TaNbC2 [P-3m1] was studied in GGA-PBE, where its energy of formation equals -0.3 eV per atom.
MoGeC₂ [P3m1, trigonal] was studied in GGA-PBEsol, where its density of states within about 0.2 eV of the Fermi level equals 0.424 states/eV per atom.